Sn2Zn4AuCuCa2 (Amm2, #38) by LDA => D(E) averaged from about 0.4 eV below to about 0.4 eV above E_F 0.409 states/eV per atom
PbO2 (Pnma, #62) by r2SCAN => D(E) averaged from about 0.4 eV below to about 0.4 eV above E_F 0.540 states/eV per atom